Calculated properties

- Ca2PdZn2 (space group Immm): r2SCAN+rVV10 net magnetic moment μ 0.00 μ_B/atom
- MoAl5 (space group #182): r²SCAN net magnetic moment μ 0.00 μ_B/atom